DFT results

Compound	Symmetry	Case	Functional	Remark	Surface energy σ [J/m²]
tetragonal LiHg2GaS4	I-4, no. 82	(103) face	r2SCAN+rVV10	-	0.55
MnPdZn	P4/mmm	(001) surface	r2SCAN	-	1.59
cubic CuCr4VS8	F-43m, no. 216	(100) face	r2SCAN	may be polar	0.67
rhombohedral Cu3Sc5S4	R-3m, no. 166	(01-15) face	r2SCAN	perhaps lowered by a distortion	0.88
PbNiO3	R3c	(10-17) surface	r2SCAN	-	1.02
LiGa4PbAs3	P-43m	(311) surface	r2SCAN	-	0.42
D024 HfPt3	-	(10-10) face	r2SCAN	-	2.20
trigonal ScZr2NbFe8	P3m1, no. 156	(01-12) face	r2SCAN+rVV10	-	2.74
trigonal Cs3AgI2	P-3m1, no. 164	(0001) face	r2SCAN	-	0.12
CsAsTe	I-4	(100) surface	r2SCAN+rVV10	-	0.13
monoclinic CuNi4O5	C2/m, no. 12	(101) face	r2SCAN+U	-	0.88
orthorhombic MnTe2	Pnnm, no. 58	(120) face	r2SCAN	-	0.27
tetragonal AuAs2P	I-42d, no. 122	(111) face	r2SCAN+rVV10	-	0.48
Mn4Pd3Pt	I4/mmm	(110) surface	r2SCAN	-	1.83
LaPtIn	P-62m	(11-21) surface	r2SCAN	-	0.98
tetragonal Al2BiP	I-42d, no. 122	(211) face	r2SCAN+rVV10	-	0.87